Simulation summary

crystal, symmetry, system, method, remark, result
β-Ga2O3, -, "Va_O defect, on the O site with 3 Ga neighbours at a mean 1.87 Å, net spin 1 μB at charge +1 and 0 μB at charge 0, in a metastable form at charge +1", HISS + one-dimensional multiphonon theory with HSE06 coupling, "one charge is never the lowest (negative U); the host also self-traps holes; such values missed their lab check badly, and real capture can be far faster", "direct non-radiative multiphonon capture cross-section for holes at 300 K, defect initially in charge state 0 4.9e-19 cm²"
pristine GaAs(110), -, "Cl atom (in Cl3Hf; bonded to Hf; one of 3 alike) of the adsorbed product of the step HfCl4 → HfCl3* + Cl*, coverage 0.74 per nm²", r²SCAN ΔSCF on r²SCAN+rVV10 geometries, "its lab check passed, but had no case like this; the product may have lower forms", Cl 2p3/2 core-electron binding energy (CEBE) from the adsorbate-free substrate's vacuum level on a scale anchored to one measured line 204.78 eV
"layered hexagonal AlN doped with 16.7 cat% B, held flat", -, "clamped to the wurtzite phase's (0001) plane at +3% biaxial strain, one quasi-random Al40B8N48 cell", r²SCAN+rVV10, -, unit-cell volume per cation site 18.99 Å^3; c/a lattice parameter ratio 1.460; mean in-plane stress (tensile positive) -1.8 GPa
CuAl2, I4/mcm, Pt on Cu's site, RPBE, not checked against measurements, "formation energy above that of the most favorable Pt site, at the Cu-rich extreme where the formation energy of a native defect falls to zero 0.00 eV; formation energy above that of the most favorable Pt site, at the Al-rich extreme where the formation energy of a native defect falls to zero 0.00 eV; relative formation energy of Pt (most stable site = 0) at chemical potentials midway between the two limits 0.00 eV"
the gas-phase dissociative electron attachment e⁻ + ZnEt(OMe) → Zn(OMe) + C2H5⁻, -, -, B2GP-PLYP-D3(BJ)//ωB97X-D3(BJ), not checked against measurements, 0 K thermochemical limit for the reaction 3.23 eV
"dried amorphous SiO2, with strained, exposed Si and 1.4 free OH per nm²", -, "reaction Mo(CO)6 → Mo(CO)5* + CO, 1.45 nm² cell, gas at 10 Pa", transition-state theory on HSE06-D3(BJ)//r²SCAN+rVV10, r2SCAN+rVV10 missed its lab check on sticking probabilities; one patch of a glass that a learned potential made; the slab has a lower form, "log10 of the site-normalised net rate (s⁻¹) at 150 °C, parallel reactions not considered -7.1; log10 of the site-normalised net rate (s⁻¹) at 250 °C, parallel reactions not considered -5.7; log10 of the site-normalised net rate (s⁻¹) at 350 °C, parallel reactions not considered -4.8; log10 of the site-normalised net rate (s⁻¹) at 450 °C, parallel reactions not considered -4.1"
alpha-Al2O3, R-3c, Bi on Al's site, HSE06, "spin-orbit coupling matters here, and is left out; a charge may not be stable; the host's gap may be too narrow", acceptor ionization energy (0/-) 7.03 eV; Ec − ε(0/-) 1.08 eV; ε(-/2-) − Ev 7.21 eV; Ec − ε(-/2-) 0.90 eV
non-crystalline In-Zn oxide of metal composition In:Zn = 1:2, -, "In atom (neighbours O at 2.05, 2.07, 2.15 and 2.18 Å; nearest metal In at 3.14 Å; 5.0 Å from the defect) at an O vacancy holding one H (charge 0; as H on metal; the missing O was bonded to 1 In and 2 Zn; nearest metals Zn at 1.8 Å, Zn at 2.0 Å, In at 2.1 Å, In at 3.2 Å and Zn at 3.3 Å)", r2SCAN, not checked against measurements; a learned potential made the glass; it may ionize in a larger cell; this method's Ga and In couplings were 30 to 70% too small in two measured radicals; the isotropic part lacks core polarization; this form is never the stable one in HSE06, ¹¹⁵In hyperfine tensor average (Axx + Ayy + Azz)/3 1359 MHz; ¹¹⁵In HFCC (smallest-magnitude principal component) 1310 MHz; ¹¹⁵In HFCC (intermediate-magnitude principal component) 1318 MHz; A_max(¹¹⁵In) (hyperfine principal value of largest magnitude) 1447 MHz
Rh, #225, "A-type step on the (111) surface, unreconstructed, one layer high, from the vicinal (112) surface with terraces 6.2 Å wide", LDA on rescaled PBEsol geometries, the same calculation in r2SCAN+rVV10 missed its lab check, E_step per period along the step 604 meV; ledge energy per unit length 227.7 meV/Å
titanium at the coincidence-site-lattice interface between rhodium (111) and titanium-terminated TiN(111), -, "substituting on the most compressed Rh site, one solute atom per 1.00 nm², matched at 16:13 surface cells, rotated by 13.9°, TiN strained by -0.4% and -0.4%", r2SCAN, "not checked against measurements; an idealized interface, with no sites tried inside the TiN", E_seg relative to a substitutional site in bulk Rh (negative if bound) 0.29 eV
Al3Ti, #139, "Cu_Al defect, the 4d Al site, D022 structure", RPBE, not checked against measurements, "formation energy above that of the most favorable Cu site, at the Al-rich extreme where the formation energy of a native defect falls to zero 0.97 eV; formation energy above that of the most favorable Cu site, at the Ti-rich extreme where the formation energy of a native defect falls to zero 0.00 eV; relative formation energy of Cu (most stable site = 0) at chemical potentials midway between the two limits 0.00 eV"
gas-phase reaction Ge(NMe2)3(OH) → Ge(NMe2)3 + OH, -, -, a collision-limit estimate on ωB97M(2)//PBE0-D3(BJ), not checked against measurements, upper-limit estimate of log10(k∞ / s⁻¹) at T = 200 °C -30.1; upper-limit estimate of log10(k∞ / s⁻¹) at T = 300 °C -21.7; upper-limit estimate of log10(k∞ / s⁻¹) at T = 400 °C -15.9
non-crystalline In-Ga oxide of metal composition In:Ga = 1:1, -, "O atom (bonded to 3 In and 1 Ga at 1.91 to 2.27 Å), defect-free, quenched sample 2", HSE06 on r²SCAN geometries, such values missed their lab check; a learned potential made the glass, electric quadrupole coupling constant C_Q of the O-17 nucleus -0.91 MHz
hydrogenated amorphous silicon carbonitride (SiCN:H) with 39% H (modelled as Si36N22C28H54), -, "reaction Si-N + H2O → Si-OH + H-N of one molecule with one Si-N bond, at one 1.75 Å bond picked for a low transition state, with the attacked Si bonded to 1 H and 3 N, and the leaving N to 3 Si at angles of 113° and 122° to the bond", r²SCAN+rVV10, the glass is a bond-switching model; the highest of 2 saddles, transition-state ΔZPE with respect to the free molecule and the bare glass -0.02 eV
amorphous InGaZnO4 (a-InGaZnO4), -, "Ga atom (bonded to 4 O; 3.75 Å from the defect) at an O vacancy (charge +2; the missing O was bonded to 2 In, 1 Ga and 1 Zn; nearest metals Zn at 2.5 Å, In at 2.5 Å, Ga at 2.7 Å, In at 2.8 Å and Zn at 3.1 Å)", r2SCAN, such values missed their lab check; a learned potential made the glass, NQCC C_Q for Ga-71 -19.2 MHz; quadrupolar asymmetry parameter ηQ 0.38
As on Sn's site in free-standing monolayer 1T-SnS2, -, -, dielectric-dependent range-separated hybrid r²SCAN, the defect holds the carrier little better than the perfect sheet does; such values missed their lab check, ε(2+/+) − Ev -0.15 eV; Ec − ε(2+/+) 3.73 eV; vacuum-aligned ε(+2/+1) -8.17 eV
"bare CoSi2(111), ending in a Si-Co-Si trilayer", -, "C atom (bonded to 2 H and 2 C) of intact adsorbed EtCOOH, coverage 0.91 per nm²", RPBE ΔSCF on r²SCAN+rVV10 geometries, "its lab check passed, but had no case like this; at best metastable, as a reacted form is lower; the hole is probably overscreened in this small cell; a charge-transfer final state, so the main line may lie higher", C 1s core-level binding energy relative to EF (calibrated against one experimental peak) 286.11 eV
interstitial H near the a-Al2O3/a-InGaZn4O7 interface, -, "1.7 Å into the amorphous InGaZn4O7 from interface 2, bonded to 1 O at charge +1, bonded to 2 Zn at charge -1, Fermi level at the VBM of amorphous InGaZn4O7, against H2 molecules", r2SCAN, one site in one model; not checked against measurements, "formation energy, charge state 0 2.22 eV; formation energy, charge state -1 2.94 eV"
Ta–N bond breaking by HF2⁻(aq) in the TaO(OH)2-NHTaO(OH)2 cluster model of an oxidized Ta nitride surface, -, "3 further explicit waters, etchant at 1 mol/L, a path on which the metal first binds the new group", PBE0-D3(BJ)/SMD//B3LYP-D4, "this method missed its lab check; the metal has fewer neighbors than in many solids, so may react far more easily than its film; the metal may hold too few waters; ωB97M-V's barriers on metals are below measured ones; forms with a further bridge, which can be much lower, were left out", "Δ‡G at 25 °C (greatest increase from the reactants or any preceding local minimum) 37.2 kJ mol⁻¹; log₁₀(k_TST/s⁻¹) per bond (25 °C, [etchant] = 1 M) 6.3"
pristine TiN(100), -, "surface Ti atom (bonded to 5 N, and to Cl of the adsorbate; 0.1 Å above the adsorbate-free surface's top heavy atom) beside adsorbed atomic Cl, coverage 0.86 per nm²", RPBE ΔSCF on r²SCAN+rVV10 geometries, "its lab check passed, but had no case like this", Ti 2p3/2 relative binding energy (substrate line set to zero) 0.44 eV
gas-phase ion-pair formation e⁻ + Ir(C5Me5)(CO)2 → Ir(C5Me5)(CO)⁻ + CO⁺ + e⁻, -, -, r²SCAN-D4//ωB97X-D3(BJ), not checked against measurements, 0 K thermochemical limit for the reaction 15.52 eV
gas-phase reaction Ir(MeCp)(cod) → Ir(cod) + MeCp, -, "cod: 1,5-cyclooctadiene", a collision-limit estimate on CCSD(T)//PBE0-D3(BJ) with Lindemann falloff, not checked against measurements, "log₁₀ kub (s⁻¹), upper bound at T = 300 °C and p(N2) = 100 Pa -22.7"
amorphous In-Ga-Zn oxide (In:Ga:Zn = 1:1:2), -, "O atom (bonded to 1 In, 1 Ga and 2 Zn; to 1 In and 3 Zn without the defect; 3.96 Å from the defect) at an O vacancy (charge +2; the missing O was bonded to 2 Ga and 1 Zn; nearest metals Ga at 1.7 Å, Zn at 1.9 Å, Ga at 1.9 Å, Zn at 3.3 Å and In at 3.3 Å)", r2SCAN, "not checked against measurements; a learned potential made the glass; the structure isn't a minimum in HSE06; includes a lasting rearrangement of the glass; without the cell's charged background, about 0.2 eV higher per unit of positive charge; with the core hole its sign may differ", "O 1s BE shift (initial state only) vs. mean O BE of the defect-free film 0.12 eV; O 1s BE shift (initial state only, same atom, defective minus pristine) 0.47 eV"
"single Ni atom on free-standing monolayer 1H-WSe2 with a V_WSe3 vacancy complex (one W and three neighbouring Se, cut from the upper face)", -, -, rev-vdW-DF2 on r²SCAN+rVV10 geometries, the same calculation in r2SCAN+rVV10 missed its lab check, "maximum binding energy over all sites, relative to the free atom (positive = bound) 5.15 eV; energy relative to an adatom on the pristine sheet at its deepest site -2.37 eV"